compound & space group & system & theory & remark & result \\
\hline
Pd$_2$AgCu$_3$ intermetallic & - & thin film exposing the (101) face, about 8 Å thick ({310} on the underlying cubic axes), with Li for the outermost Cu & r²SCAN & - & density of states within about 0.2 eV of the Fermi level 0.315 states/eV per atom \\
TaNi2Te3 & P21/m & sheet, 1 layer & HSE06+D3(BJ) & - & density of states within about 0.2 eV of the Fermi level 0.241 states/eV per atom \\
orthorhombic WRh$_3$ intermetallic & Pmmn, No. 59 & - & rev-vdW-DF2 & - & density of states within about 0.2 eV of the Fermi level 0.810 states/eV per atom \\
tetragonal CoNiCu intermetallic & P4/nmm, No. 129 & (100) surface plane, 6.2 Å film & SCAN+rVV10 & - & density of states within about 0.2 eV of the Fermi level 0.682 states/eV per atom; spin polarisation near the Fermi level -57.12 %; largest spin moment on one atom 2.021 μB \\
(0001) trigonal cobalt gallium germanide Co$_2$GaGe$_2$ surface & P-3m1, No. 164 & 14.1 Å film & DFT-LDA & - & density of states within about 0.2 eV of the Fermi level 0.410 states/eV per atom \\
Pd5Au4Ag2 & P-1 & (010) surface, 9.6 Å film & HSEsol & - & density of states within about 0.2 eV of the Fermi level 0.283 states/eV per atom \\
HfZr2Ru3 & P-3m1 & (10-10) surface, 7.9 Å film & WC & - & density of states within about 0.2 eV of the Fermi level 0.570 states/eV per atom \\
CrAl$_2$ intermetallic & - & thin film exposing the (001) face, about 12 Å thick, with In for the outermost Al & GGA-PBEsol & - & density of states within about 0.2 eV of the Fermi level 0.712 states/eV per atom; spin polarisation near the Fermi level 12.34 %; largest spin moment on one atom 2.754 μB \\
rhombohedral Ga2 S2 Te1 & R-3m, No. 166 & nanosheet, 2 layers & r²SCAN+D3(BJ) & - & density of states within about 0.2 eV of the Fermi level 0.217 states/eV per atom \\
BaPdSn3 & I4mm & (100) surface, 7.3 Å film & GGA-PBEsol & - & density of states within about 0.2 eV of the Fermi level 0.509 states/eV per atom \\
tetragonal TaO$_2$ (tantalum dioxide) & I4$_1$/a, No. 88 & (110) surface plane, 10.2 Å film & GGA-PBEsol & - & density of states within about 0.2 eV of the Fermi level 0.259 states/eV per atom \\
(001) orthorhombic tantalum aluminum boride TaAlB surface & Cmcm, No. 63 & 4.6 Å film & v2-sregTM & doubtful & density of states within about 0.2 eV of the Fermi level 0.406 states/eV per atom \\
(001) orthorhombic scandium rhodium arsenide ScRhAs surface & Pnma, No. 62 & 3.7 Å film & GGA-PBEsol & - & density of states within about 0.2 eV of the Fermi level 0.548 states/eV per atom \\
tetragonal CrIr intermetallic & P4/mmm, No. 123 & (110) surface plane, 9.3 Å film & TASK & doubtful: the cells may be in different spin or electronic states, so their differences needn't come from the stated change & density of states within about 0.2 eV of the Fermi level 0.798 states/eV per atom \\
CaMg5Cu2 & Immm & - & r²SCAN+rVV10 & - & density of states within about 0.2 eV of the Fermi level 0.444 states/eV per atom \\
tetragonal Fe$_3$CoNi intermetallic & P4mm, No. 99 & (110) surface plane, 5.2 Å film & r²SCAN & - & density of states within about 0.2 eV of the Fermi level 0.839 states/eV per atom; spin polarisation near the Fermi level -64.99 %; largest spin moment on one atom 3.165 μB \\
tetragonal TaCu$_2$Al intermetallic & P4/mmm, No. 123 & (110) surface plane, 10.1 Å film & HSE & - & density of states within about 0.2 eV of the Fermi level 0.426 states/eV per atom \\
(101) tetragonal hafnium titanium silicide HfTi$_2$Si$_2$ surface & P4/mbm, No. 127 & 9.0 Å film & HSE & - & density of states within about 0.2 eV of the Fermi level 0.484 states/eV per atom \\
Co3Pt4Ni & I4/mmm & (100) surface, 9.4 Å film & EV93 & - & density of states within about 0.2 eV of the Fermi level 1.145 states/eV per atom; spin polarisation near the Fermi level -66.48 %; largest spin moment on one atom 2.169 μB \\
La2Au4Ag3 & Fmmm & (001) surface, 21.7 Å film & r²SCAN+SOC & - & density of states within about 0.2 eV of the Fermi level 0.498 states/eV per atom \\
tetragonal TiPtNiZn intermetallic & I-4m2, No. 119 & (100) surface plane, 5.7 Å film & r²SCAN & - & density of states within about 0.2 eV of the Fermi level 0.814 states/eV per atom \\
tetragonal Mg$_5$Zn$_4$ intermetallic & I4/mmm, No. 139 & (100) surface plane, 4.4 Å film & GGA-PBEsol & - & density of states within about 0.2 eV of the Fermi level 0.482 states/eV per atom \\
tetragonal La$_5$Ag$_3$ intermetallic & P4/mmm, No. 123 & (110) surface plane, 10.6 Å film & vdW-DF2 & - & density of states within about 0.2 eV of the Fermi level 1.301 states/eV per atom \\
Hf2NbCN2 & I4mm & - & r²SCAN & - & density of states within about 0.2 eV of the Fermi level 0.292 states/eV per atom \\
LaFe2PN & Cmcm & (100) surface, 5.6 Å film & GGA-PBEsol & - & density of states within about 0.2 eV of the Fermi level 0.999 states/eV per atom \\
Ni5Si & - & (010) film, about 11 Å thick, with Co for the outermost Ni & HSE & - & density of states within about 0.2 eV of the Fermi level 0.197 states/eV per atom; spin polarisation near the Fermi level 45.15 %; largest spin moment on one atom 2.171 μB \\
orthorhombic Fe$_3$Co$_2$Pt$_4$Ni intermetallic & Pmm2, No. 25 & - & r²SCAN & - & density of states within about 0.2 eV of the Fermi level 0.669 states/eV per atom; spin polarisation near the Fermi level -57.54 %; largest spin moment on one atom 3.301 μB \\
orthorhombic Nb$_5$Cr intermetallic & Cmmm, No. 65 & - & r²SCAN & - & density of states within about 0.2 eV of the Fermi level 1.228 states/eV per atom \\
(110) C54 titanium digermanide surface & - & 6.5 Å film & GGA-PBEsol & - & density of states within about 0.2 eV of the Fermi level 0.560 states/eV per atom \\
tetragonal Mg$_2$Sc$_2$Cu intermetallic & I4/mmm, No. 139 & - & r²SCAN & - & density of states within about 0.2 eV of the Fermi level 0.633 states/eV per atom \\
tetragonal Ba$_3$Mg$_2$ intermetallic & P4/mmm, No. 123 & (101) surface plane, 8.4 Å film & DFT-LDA & doubtful & density of states within about 0.2 eV of the Fermi level 1.276 states/eV per atom \\
(001) cubic niobium germanide NbGe surface & P2$_1$3, No. 198 & 15.3 Å film & HISS & - & density of states within about 0.2 eV of the Fermi level 0.313 states/eV per atom \\